* gaseous FeI(CO)3, name: tricarbonyliodoiron: ωB97X-D3(BJ) (remark: a ground state's spin is unsure) maximum C–Fe–I valence angle 180 degrees
* gaseous FeI2(CO)3⁻, doublet, anion of: tricarbonyldiiodoiron: ωB97X-D3(BJ) maximum C–Fe–I valence angle 119 degrees, I-Fe-I bond angle 123 degrees
* gaseous FeI2(CO)3, name: tricarbonyldiiodoiron: ωB97X-D3(BJ) (remark: a ground state's spin is unsure) maximum C–Fe–I valence angle 103 degrees, I-Fe-I bond angle 154 degrees